Calculated properties

| compound | space group | method | result |
|---|---|---|---|
| Au6 Sc5 Y1 | Immm, #71 | r2SCAN | shortest Sc–Au bond length 2.87 Å; shortest Y–Au bond length 3.05 Å |
| β-Tl | - | r2SCAN | shortest Tl–Tl bond length 3.39 Å |